Compound & Symmetry & Method & Volume [Å³ per atom] \\
\hline
ordered Ta$_{0.5}$Nb$_{0.5}$P & Pmm2, #25 & PET-OMat-S (machine-learned potential) & 16.1 \\